non-crystalline InGaZnO4 formed by cooling at 270 kelvin per picosecond, Ga atom (bonded to 5 O; to 4 O without the defect; 2.51 Å from the defect) at interstitial H (charge -1; as a hydroxyl; nearest metals Zn at 2.1 Å, Ga at 2.3 Å, Ga at 2.5 Å, In at 2.9 Å and In at 3.2 Å) by r2SCAN meta-GGA (remark: such values missed their lab check; a learned potential made the glass; metals trap two of the electrons, and in HSE06 such forms are almost never as stable as charge +1; includes a lasting rearrangement of the glass) -> ⁷¹Ga quadrupole coupling constant (C_Q) -16.7 MHz, EFG tensor asymmetry 0.47
Ga2O3 (amorphous), Ga atom (bonded to 4 O; to 5 O without the defect; 2.97 Å from the defect) at an O vacancy (charge +2; the missing O was bonded to 3 Ga; nearest metals Ga at 2.0 Å, Ga at 2.1 Å, Ga at 2.7 Å, Ga at 3.0 Å and Ga at 3.0 Å) by LAK on r²SCAN geometries (remark: such values missed their lab check; a learned potential made the glass) -> ⁷¹Ga quadrupole coupling constant (C_Q) 18.4 MHz